DFT results

## a-Si3N4 with 4.3 NH2/nm² and 4.3 NH/nm², reaction [C5H7O2]* + Ru(EtCp)(NC4H4) → EtCp* + [C5H7O2]Ru(NC4H4) (Ru(EtCp)(NC4H4) = (ethylcyclopentadienyl)(pyrrolyl)ruthenium) at a full inhibitor layer of acetylacetone (enol) (bound by Hacac + NH2* → C5H7O2* + NH3; 3.4 per nm²), less one molecule per cell,, 1.16 nm² surface unit cell, gas-phase pressure of 10 Pa
transition-state theory on rev-vdW-DF2//r²SCAN+rVV10 results
remark: not checked against measurements; from a constrained structure, not a true saddle; its edge-sharing tetrahedra may be unusually reactive; one patch of a glass that a learned potential made; the slab has a lower form; with estimated vibrations
log10 of the first-order rate constant for reaction of the adsorbed species, in s⁻¹, at 250 °C: -46.9

## reaction [SiO(OH)3]⁻ + H4SiO4 ⇌ [Si(H2SiO4)(OH)3]⁻ + H2O in aqueous solution, ligand, in any protonation state: silicate
ωB97M-V/C-PCM//B3LYP-D4 with no outer waters results
remark: not checked against measurements, and ωB97M-V/SMD's mean absolute error on binding constants is 8.1 log units
common logarithm of the reaction equilibrium constant at 25 °C: 4.5

## a-In–Ga–Zn–O with cation ratio In:Ga:Zn = 3:1:1, In atom (bonded to 6 O at 2.06 to 2.57 Å), defect-free quenched configuration #4
HSE06 on r²SCAN geometries results
remark: such values missed their lab check, which had only other elements; a learned potential made the glass
¹¹⁵In NQCC (C_Q): 297 MHz

## Σ61 (650)[001] symmetric tilt grain boundary in fcc Ir
RPBE results
remark: the same calculation in r2SCAN missed its lab check
GBE (grain boundary energy): 1.312 J m-2

## 4H-SiC, H(C), 4H phase, k site of the C sublattice, net charge +1, with off-center relaxation of H
HSE results
remark: from a small supercell, whose images affect the defect strongly
d(H–Si) for the nearest Si atom among the neighbours of H and of its original site: 1.57 Å
H–Si distance for the 2nd nearest Si atom among the neighbors of H and of its initial site: 1.72 Å
hydrogen–carbon separation (2 closest C atoms neighbouring H or its initial position): 2.47 Å
distance r(H–Si) to the 3rd–4th nearest Si (counting atoms neighbouring H or its initial position): 2.64 Å

## hexagonal ZnO (space group P6_3mc), (10-10) cleavage, B4 structure, cut through a 1.87 Å interplanar gap, each side ending in Zn and O atoms
r²SCAN+rVV10 on r²SCAN geometries results
remark: not checked against measurements
relaxed W_sep (1×1 cell, total for the two surfaces): 2.55 J m-2
unrelaxed cleavage energy (total for both faces): 3.28 J m-2
critical stress σc for rigid cleavage, estimated at the r²SCAN peak-stress opening: 24.6 GPa

## aqueous conversion of [In(C2H8N2)(H2O)4]³⁺ (octahedral, singlet, ligand bound by 2 amine N) to [In(C2H9N2)(OH)(H2O)4]³⁺ (octahedral, singlet, ligand bound by 1 amine N, protonated at amine N), balanced by liquid water; ligand, in any protonation state: ethylenediamine
PBE0-D3(BJ)/SMD//B3LYP-D4 with no outer waters results
remark: not checked against measurements
ΔG° at 25 °C: 12.2 kJ/mol

## reaction Ti(N(CH3)2)2(CH3)Cl* + H* → Ti(N(CH3)2)2Cl* + CH4* on Al-terminated γ-TiAl(110)
RPBE//rev-vdW-DF2 results
ETS − EIS, with the reactants adsorbed separately as the initial state: 1.15 eV